Calculated properties

## AlHMe2 adsorbed on bare W(110), adsorbed as the whole molecule, 0.88 per square nanometre
r²SCAN+rVV10 results
remark: at best metastable, as a reacted form is lower in r2SCAN+rVV10
net Bader charge on the adsorbate: 0.02 e
work function change on adsorption: -0.36 eV

## Si$_{28}$B$_{6}$P$_{4}$O$_{75}$ glass (a borophosphosilicate with Si, B and P in the atomic proportions 14:3:2), one Cl2 molecule, lowest-energy solute site in one amorphous cell, centred 2.94 Å from the nearest atom of the solute-free host, minimum solute–host separation r(Cl–O) = 2.81 Å
rev-vdW-DF2 on r²SCAN+rVV10 geometries results
remark: not checked against measurements; the glass is a bond-switching model
solution energy (from the free gas, negative if bound): -0.40 eV

## clean Pt(111), inhibitor layer of butanethiol (bound by BuSH → C4H9S* + ½ H2), 1.67 nm² of surface per supercell
RPBE//r²SCAN+rVV10 results
remark: r2SCAN+rVV10 missed its lab check on layers' densities and losses
saturation coverage (until sites run out or further molecules gain over 1.7 eV less than the first): 5.4 molecules per nm²

## bare Si(001) slab with the (2×1) reconstruction, band of the wag of SiH2 bonded to C and Ge (mixed with the rock of CH3 bonded to Si; one mode per cell) at the reacting site after the step SiH3CH3(g) → SiH2CH3* + H* (at the two atoms of one dimer (bare Si and bare Ge)), computational cell 2.4 nm² in area
r²SCAN+rVV10 results
remark: not checked against measurements; this method's intensities are noisy on Si and Ge, and weak ones by twofold or more; the product may have lower forms
infrared intensity (per cell, field normal to the surface): 6.8 km/mol